Simulation summary

Q: What does TPSS give for ordered Ba0.5Sr0.5Zr0.5Ti0.5O3 in #6 (remark: doubtful: it includes the strain energy of another functional's geometry)?
A: The energy of mixing from BaSrTi2O6 and BaSrZr2O6 in the Amm2 structure is 13.02 meV/atom.